According to PBEsol on HSE06 geometries, the Fe_{Ga}–V_{Ga} pair in wurtzite GaN (charge -2, spin 3, about C1 symmetry, nucleus: Ga with 4 N at 1.90 to 1.96 Å, 3.17 Å from the atom with the most spin) (remark: not a gapped ground state in this method) has a ⁶⁹Ga quadrupole coupling constant of -16.1 MHz and a Voronoi atomic spin population ρ of 0.013 electrons.
According to r²SCAN on HSE06 geometries, the N_{O}–V_{In} pair in GaInO₄Zn (P2/m, monoclinic) (Ga and Zn ordered in rows, charge 0, spin 1, on the In site with 6 O at a mean 2.19 Å and the O site with 1 Ga and 3 In at a mean 2.15 Å, about C1 symmetry, nucleus: Ga with 5 O at 1.86 to 2.09 Å, 4.49 Å from the atom with the most spin) has a ⁶⁹Ga quadrupole coupling constant of -17.1 MHz and a Voronoi atomic spin population ρ of 0.000 electrons.
According to r²SCAN on HSE06 geometries, N on O's site next to N on O's site in beta-Ga2O3 (C2/m) (charge +1, spin 1/2, on the O site with 3 Ga at a mean 1.87 Å and the O site with 3 Ga at a mean 1.87 Å, about C2h symmetry, nucleus: Ga with 3 O at 1.82 to 1.87 Å and 1 N at 1.97 Å, 1.97 Å from the atom with the most spin, mean of 4 alike) (remark: this charge is never the stable one) has a ⁶⁹Ga quadrupole coupling constant of 25.1 MHz and a Voronoi atomic spin population ρ of 0.008 electrons.